compound & symmetry & system & functional & remark & result & experiment \\
\hline
Cd3B2Ge3C2 & P-6m2 & at 4.5 GPa & r²SCAN & - & volume change -4.236 % & - \\
GeSi3 & R3m & - & PBEsol & - & a-axis lattice constant 3.878 Å; lattice constant c 18.99 Å; mass density 3.159 g/cc; ⟨d_NN⟩ 2.361 Å & - \\
SnSi2 & P6/mmm & - & rSCAN & - & calculated energy gap 0.00 eV & - \\
VLaLiO4 & P4/nmm & opposite spins on successive (100) layers & PBE & doubtful & electronic density of states near the Fermi level (within about 0.4 eV) 0.412 states/eV per atom & - \\
PdB & Pnma & - & PBEsol & - & volume per atom 10.2 A^3/atom & - \\
HgCsSe & Cmcm & - & PBEsol & - & heat of formation -0.43 eV atom⁻¹ & - \\
paraelectric lithium tantalate & - & - & HSE06 & - & calculated smallest direct gap 4.806 eV & LiTaO3 (R3c): smallest direct gap = 4.9 eV (298 K) \\
tantalum digermanide & I4/mmm & at 3 GPa & r²SCAN & without LO-TO splitting & highest Γ-point phonon frequency 231 cm-1 & - \\
Ba2LiScO4 & P4/mmm & +1% biaxial strain in the (001) plane, other dimensions held & rigid-ion Morse (force field) & - & E(ε) − E(0) 2.051 meV per atom; mean in-plane stress (negative in compression) 1.761 GPa & - \\
GaAlN2 & P3m1 & - & LDA & - & heat of formation -1.29 eV atom⁻¹ & - \\
HfSi2O6 & C222 & - & mBJ & - & calculated smallest direct gap 8.060 eV & - \\
strontium stannate & R-3m & in the SrTiO3 lattice & PBEsol & without LO-TO splitting & highest Γ-point phonon frequency 885 cm-1 & - \\
CuAu-I ordered InGaAs2 & P-4m2 & +1.5% biaxial strain in the (001) plane & SCAN & doubtful: the result may have an error that comes from the set-up or the analysis; without LO-TO splitting & highest Γ-point phonon frequency 251 cm-1 & - \\
MgGaInO4 & Imma & - & LDA & doubtful: it includes the strain energy of another functional's geometry & heat of formation -2.30 eV atom⁻¹ & - \\
Ge2BiGaTe5 & P3m1 & +3% uniaxial strain along [1-100] & r2SCAN+rVV10 & - & volume per atom 29.5 A^3/atom & - \\
SnLaLi2 & Fm-3m & - & PBE & - & electronic density of states near the Fermi level (within about 0.2 eV) 0.363 states/eV per atom; average Fermi velocity 6.215 10⁵ m/s; isotropic shear modulus μ (Hill approximation) 29.71 GPa; isotropic Young's modulus in the Voigt–Reuss–Hill (VRH) scheme 72.85 GPa; C11 89.02 GPa; C12 21.98 GPa & - \\
rutile-type silica & - & at 3 GPa & PBE & - & volume change -1.107 % & - \\
hafnium ditelluride & P-3m1 & - & PBE+rVV10L & - & electronic density of states near the Fermi level (within about 0.2 eV) 0.282 states/eV per atom; average Fermi velocity 4.704 10⁵ m/s & - \\
rock-salt NaBr & Fm-3m & +1.5% biaxial strain in the (111) plane, other dimensions held & HSE06 & - & calculated energy gap 5.07 eV & unstrained NaBr (Fm-3m): band gap = 7.7 eV (single crystal) \\
CuInSe2 & - & sheet, on the lattice of CuInTe2 & SCAN & - & valence band maximum below the vacuum level 5.47 eV & - \\
Cr2Y2O3S3 & P-4m2 & - & PBEsol & - & electronic density of states near the Fermi level (within about 0.2 eV) 0.357 states/eV per atom; spin polarization P close to the Fermi level 92.25 %; maximum site-projected spin moment 2.619 μB & - \\
WSTe & - & sheet, -1% biaxial strain in its plane & r²SCAN & - & calculated smallest direct gap 1.770 eV & - \\
VPt2Si & P21/m & - & PET-OMat-S (machine-learned potential) & - & B_0 140 GPa & - \\
Al5CuNi3Ir & P4mm & - & r²SCAN & - & a-axis lattice constant 2.911 Å; lattice constant c 14.55 Å; mass density 7.636 g/cc; ⟨d_NN⟩ 2.507 Å & - \\